Crystal	Space group	System	Theory	Substitution energy [eV]
Mg2Zn6S7Se	Cm	Zn-site In (site 1 of 6), 1 in 12	r2SCAN meta-GGA	1.8